DFT results

Formula	Symmetry	System	Functional	Remark	Incompressibility [GPa]	measured
TiNb2PtCu6	P4mm	-	PET-OMat-S (machine-learned potential)	-	147	-
GaAs	P6_3/mmc	fixed AlAs cell	GGA-PBEsol	-	103	unstrained GaAs (F-43m): bulk modulus = 76 GPa (polycrystal, 298 K)
1T-Sc2CCl2	-	-	r2SCAN+D3(BJ)	-	50	-
Pb2SnMgTe4	R-3m	-	SevenNet-0 (machine-learned potential)	-	40	-
Ta2Co2Al	P4/mbm	-	PET-OMat-S (machine-learned potential)	-	190	-
MgAg2MoSe4	I-4	-	r2SCAN meta-GGA	not the ground state	52	-
AuCu3-type GdSn3	-	-	r2SCAN meta-GGA	not the ground state	63	-
CoPSe	P213	-	PET-OMAD-S (machine-learned potential)	-	146	-
La8O8Te3S	P4/mmm	-	MACE-MPA-0 (machine-learned potential)	-	68	-
Zr3Pd2Cu	Cmmm	-	SevenNet-l3i5 (machine-learned potential)	doubtful: it relaxed to a cell whose proportions differ from the given one's by over 8%	137	-
ScAgZnAl	F-43m	fixed ScCuZnAl cell	HSE06 hybrid DFT	-	141	-
Ti2Ir2Co2ZnGa	P-4m2	-	PET-OMat-S (machine-learned potential)	-	197	-
WMn4Al	F-43m	-	GGA-PBEsol	-	238	-
CoPt6Ni5	Immm	-	PET-OMat-S (machine-learned potential)	-	206	-
Ca2LaPt2PdGe3	Amm2	fixed Ca2LaPt2PdSn3 cell	r2SCAN meta-GGA	-	6	-
PbHgSe2	C2/m	-	MACE-MPA-0 (machine-learned potential)	-	45	-
Sn2InTe4	P2/m	-	r2SCAN meta-GGA	-	35	-
PbH3Br	Cmc21	-	rVV10	-	14	-
Fe5InAl4	P4/mmm	-	SevenNet-l3i5 (machine-learned potential)	-	183	-
Lu2Ni3MnGe4	P-4m2	-	MACE-MPA-0 (machine-learned potential)	-	105	-
Pb2MgSnS4	R-3m	-	GGA-PBEsol	-	64	-
Sr4IrAg3	R-3m	-	HSE06 hybrid DFT	-	33	-
HgAg4	Immm	-	SevenNet-l3i5 (machine-learned potential)	-	83	-
BaCaSeTe	R3m	-	PET-MAD-S 1.6 (machine-learned potential)	-	40	-
Li4CoN2	Immm	-	HSE06 hybrid DFT	-	52	-
CoIrGeSi3	R3m	-	MACE-MPA-0 (machine-learned potential)	-	168	-
VPd7Ge2	I4/mmm	-	MACE-MPA-0 (machine-learned potential)	-	139	-
MgMnIrPt	F-43m	-	GGA-PBEsol	not the ground state	184	-
scheelite CaWO4	-	-	r2SCAN meta-GGA	-	85	bulk modulus = 77.28 GPa (tetragonal, 295 K, adiabatic, Hill average of single-crystal elastic constants)
SrV2O4	Cmcm	-	r2SCAN meta-GGA	-	180	-
Ti2PtAl3	P63/mmc	-	EAM (force field)	doubtful: it relaxed to a cell whose proportions differ from the given one's by over 8%	99	-
BaMgAg	P4/nmm	-	GGA-PBEsol	-	25	-